Ti substituting for one Pt atom at a depth of 2.3 Å in Pt(111) by BEEF-vdW on rescaled rev-vdW-DF2 geometries (remark: the same calculation in rev-vdW-DF2 missed its lab check on pure metals) → E_sub (Ti replacing Pt, solid Ti and Pt as references) -4.03 eV, E_seg (vs. equivalent site 4.6 Å deep, negative when this site is preferred) -0.22 eV
stepped Mo(321) with one Mo atom at a depth of 0.7 Å replaced by Ag by rev-vdW-DF2 (remark: this method missed its lab check on pure metals) → E_sub (Ag replacing Mo, solid Ag and Mo as references) 0.40 eV, E_seg (vs. equivalent site 4.0 Å deep, negative when this site is preferred) -1.42 eV
Al substituting for one Ti atom 4.2 Å beneath the Si-terminated (021) surface of C49-TiSi2, axes a < c < b by RPBE on rescaled rev-vdW-DF2 geometries (remark: the same calculation in rev-vdW-DF2 missed its lab check on pure metals; the real surface would probably be partly covered by its own adatoms) → E_sub (Al replacing Ti, solid Al and Ti as references) 3.36 eV
Hf substituting for one Pd atom at a depth of 1.9 Å in Pd(100) by r2SCAN+rVV10 on rescaled rev-vdW-DF2 geometries (remark: the same calculation in rev-vdW-DF2 missed its lab check on pure metals) → E_sub (Hf replacing Pd, solid Hf and Pd as references) -4.57 eV, E_seg (vs. equivalent site 3.9 Å deep, negative when this site is preferred) -0.26 eV
Mo in place of one Cu atom 2.1 Å below the Cu(111) surface by rev-vdW-DF2 (remark: this method missed its lab check on pure metals) → E_sub (Mo replacing Cu, solid Mo and Cu as references) 1.93 eV, E_seg (vs. equivalent site 4.1 Å deep, negative when this site is preferred) 0.09 eV
In in place of one W atom 4.4 Å below the W(110) surface by rev-vdW-DF2 (remark: this method missed its lab check on pure metals) → In-on-W defect formation energy E_f (chemical potentials: gas-phase InH3 − 3/2 H2 for In, elemental solid for W) -0.17 eV
P in place of one W atom 5.1 Å below the Si-terminated tetragonal WSi2(112) surface by rev-vdW-DF2 (remark: this method missed its lab check on pure metals) → P-on-W defect formation energy E_f (chemical potentials: gas-phase PH3 − 3/2 H2 for P, elemental solid for W) 3.54 eV
B on Ti's site in amorphous Ti42C17N41, mean over sites by r²SCAN (remark: not checked against measurements; a learned potential made the glass) → E_sub with μ_B and μ_Ti set to the bulk elements 2.72 eV
Al-terminated γ-TiAl(110) with one Ti atom replaced by Mo at a depth of 1.3 Å, indices of the four-atom cell by rev-vdW-DF2 (remark: this method missed its lab check on pure metals) → E_sub (Mo replacing Ti, solid Mo and Ti as references) 0.37 eV, E_seg (vs. equivalent site 4.2 Å deep, negative when this site is preferred) 0.05 eV
Ge substituting for one Rh atom at a depth of 4.3 Å in Rh(111) by BEEF-vdW on rescaled rev-vdW-DF2 geometries (remark: the same calculation in rev-vdW-DF2 missed its lab check on pure metals) → E_sub (Ge replacing Rh, solid Ge and Rh as references) -0.62 eV
one Cu solute atom at a substitutional site 1.9 Å under the FM Co(0001) surface by RPBE on rescaled rev-vdW-DF2 geometries (remark: the same calculation in rev-vdW-DF2 missed its lab check on pure metals) → Cu-for-Co substitutional energy E_subst (reference states: pure solid Cu, pure ferromagnetic solid Co) 0.55 eV, E_seg (vs. equivalent site 4.0 Å deep, negative when this site is preferred) 0.10 eV
Mg in place of one Ni atom 3.8 Å below the Ni-terminated δ-Ni2Si(100) surface, axes b < a < c by RPBE on rescaled rev-vdW-DF2 geometries (remark: the same calculation in rev-vdW-DF2 missed its lab check on pure metals; the clean slab may be magnetic) → Mg-for-Ni substitutional energy E_subst (reference states: pure solid Mg, pure ferromagnetic solid Ni) 1.48 eV
C substituting for one Co atom at a depth of 0.1 Å in Co/Si-terminated CoSi(100), C relaxes off the site by BEEF-vdW on rescaled rev-vdW-DF2 geometries (remark: the same calculation in rev-vdW-DF2 missed its lab check on pure metals; the clean slab may be magnetic) → ΔE_subst with CH4(g) → C + 2 H2(g) as the C source and ferromagnetic Co(s) as the Co sink 3.60 eV
B in place of one Si atom 3.1 Å below the Si-terminated PtSi(011) surface, axes b < a < c by RPBE on rescaled rev-vdW-DF2 geometries (remark: the same calculation in rev-vdW-DF2 missed its lab check on pure metals) → B-on-Si defect formation energy E_f (chemical potentials: gas-phase BH3 − 3/2 H2 for B, elemental solid for Si) 0.47 eV, E_seg (vs. equivalent site 5.1 Å deep, negative when this site is preferred) -0.08 eV
Si substituting for one Al atom at a depth of 2.2 Å in Al/Rh-terminated RhAl(110) by rev-vdW-DF2 (remark: this method missed its lab check on pure metals) → E_sub (Si replacing Al, solid Si and Al as references) 0.48 eV, E_seg (vs. equivalent site 4.3 Å deep, negative when this site is preferred) -0.27 eV
Si-terminated ZrSi2(021) surface with one Si atom at 5.3 Å depth replaced by Br, axes c < a < b by BEEF-vdW on rescaled rev-vdW-DF2 geometries (remark: the same calculation in rev-vdW-DF2 missed its lab check on pure metals) → formation energy of substitutional Br on the Si site relative to HBr(g) − 1/2 H2(g) and Si(s) 1.97 eV
one Sn atom filling a single Ni vacancy 2.1 Å beneath the Al/Ni-terminated (110) facet of NiAl by r2SCAN+rVV10 on rescaled rev-vdW-DF2 geometries (remark: the same calculation in rev-vdW-DF2 missed its lab check on pure metals; metastable, as a structure with a displaced host atom lies over 1 eV lower) → substitution energy (Sn taken from solid α-Sn, Ni returned to ferromagnetic solid Ni) 3.04 eV, E_seg (vs. equivalent site 4.2 Å deep, negative when this site is preferred) -0.79 eV
Si-terminated NbSi2(10-12) with one Nb atom 0.7 Å below the surface replaced by O, O relaxes off the site by rev-vdW-DF2 (remark: this method missed its lab check on pure metals; a host atom moved far off its site; metastable, as the impurity lies lower away from the site) → E_f(O_Nb) referenced to H2O(g) − H2(g) and solid Nb 1.78 eV, E_seg (vs. equivalent site 4.1 Å deep, negative when this site is preferred) -2.23 eV
single W-for-Mo substitution 1.1 Å under the terminating Si plane of tetragonal MoSi2(112) by RPBE on rescaled rev-vdW-DF2 geometries (remark: the same calculation in rev-vdW-DF2 missed its lab check on pure metals) → E_sub (W replacing Mo, solid W and Mo as references) 0.49 eV, E_seg (vs. equivalent site 5.0 Å deep, negative when this site is preferred) 0.02 eV
Cu in place of one Ni atom 0.3 Å below the Ni/Si-terminated NiSi(111) surface, axes b < a < c by BEEF-vdW on rescaled rev-vdW-DF2 geometries (remark: the same calculation in rev-vdW-DF2 missed its lab check on pure metals) → Cu-for-Ni substitutional energy E_subst (reference states: pure solid Cu, pure ferromagnetic solid Ni) 0.83 eV, E_seg (vs. equivalent site 4.0 Å deep, negative when this site is preferred) -0.43 eV
Al-for-Ru substitution in amorphous Ru50Ta50, mean over sites by PBEsol on r2SCAN geometries (remark: not checked against measurements; a learned potential made the glass; only 2 sites gave a value) → E_sub with μ_Al and μ_Ru set to the bulk elements -0.58 eV
substitutional Ti at a top-layer Al site of the Al-terminated Al3Ta(110) surface by RPBE on rescaled rev-vdW-DF2 geometries (remark: the same calculation in rev-vdW-DF2 missed its lab check on pure metals) → E_sub (Ti replacing Al, solid Ti and Al as references) 1.03 eV, E_seg (vs. equivalent site 5.3 Å deep, negative when this site is preferred) 0.46 eV
Cu in place of one Si atom 0.4 Å below the Sc-terminated ScSi(010) surface, axes c < a < b by rev-vdW-DF2 (remark: this method missed its lab check on pure metals) → E_sub (Cu replacing Si, solid Cu and Si as references) 1.06 eV
N substituting for one Al atom at a depth of 4.4 Å in Al/Ir-terminated IrAl(110), N relaxes off the site by r2SCAN+rVV10 on rescaled rev-vdW-DF2 geometries (remark: the same calculation in rev-vdW-DF2 missed its lab check on pure metals) → N-on-Al defect formation energy E_f (chemical potentials: gas-phase NH3 − 3/2 H2 for N, elemental solid for Al) 6.48 eV
Ti in place of one Ir atom 1.8 Å below the Ir(100) surface by BEEF-vdW on rescaled rev-vdW-DF2 geometries (remark: the same calculation in rev-vdW-DF2 missed its lab check on pure metals; the real surface reconstructs, unlike this one) → E_sub (Ti replacing Ir, solid Ti and Ir as references) -2.80 eV, E_seg (vs. equivalent site 3.8 Å deep, negative when this site is preferred) -0.47 eV
Rh on W's site in amorphous W2N, mean over sites by RPBE on r2SCAN geometries (remark: not checked against measurements; a learned potential made the glass) → E_sub with μ_Rh and μ_W set to the bulk elements -0.40 eV
Sb substituting for one Ru atom at a depth of 0.7 Å in Ru(10-10), Sb relaxes off the site by BEEF-vdW on rescaled rev-vdW-DF2 geometries (remark: the same calculation in rev-vdW-DF2 missed its lab check on pure metals) → Sb-on-Ru defect formation energy E_f (chemical potentials: gas-phase SbH3 − 3/2 H2 for Sb, elemental solid for Ru) -2.77 eV, E_seg (vs. equivalent site 4.6 Å deep, negative when this site is preferred) -2.28 eV
Mg in place of one Al atom 1.1 Å below the Al-terminated Al3Ti(110) surface by RPBE on rescaled rev-vdW-DF2 geometries (remark: the same calculation in rev-vdW-DF2 missed its lab check on pure metals) → E_sub (Mg replacing Al, solid Mg and Al as references) 0.92 eV, E_seg (vs. equivalent site 4.0 Å deep, negative when this site is preferred) -0.10 eV
Sc in place of one Co atom 3.8 Å below the Si-terminated CoSi2(111) surface, Sc relaxes off the site by r2SCAN+rVV10 on rescaled rev-vdW-DF2 geometries (remark: the same calculation in rev-vdW-DF2 missed its lab check on pure metals; the thin clean slab is slightly more stable with its upper planes slid; a host atom moved far off its site) → Sc-for-Co substitutional energy E_subst (reference states: pure solid Sc, pure ferromagnetic solid Co) 1.82 eV
one Ga solute atom at a substitutional site 2.0 Å under the FM Ni(111) surface by BEEF-vdW on rescaled rev-vdW-DF2 geometries (remark: the same calculation in rev-vdW-DF2 missed its lab check on pure metals) → substitutional formation energy E_f (μ_Ga from gaseous GaH3 minus 3/2 H2, μ_Ni from ferromagnetic solid Ni) -2.34 eV, E_seg (vs. equivalent site 4.0 Å deep, negative when this site is preferred) -0.05 eV
Al-for-Ru substitution in amorphous Ru50Ti50, mean over sites by PBEsol on r2SCAN geometries (remark: not checked against measurements; a learned potential made the glass) → E_sub with μ_Al and μ_Ru set to the bulk elements -0.43 eV
substitutional Zn at a top-layer Al site of the Al-terminated RuAl(100) surface by BEEF-vdW on rescaled rev-vdW-DF2 geometries (remark: the same calculation in rev-vdW-DF2 missed its lab check on pure metals) → E_sub (Zn replacing Al, solid Zn and Al as references) 0.60 eV, E_seg (vs. equivalent site 5.8 Å deep, negative when this site is preferred) -1.13 eV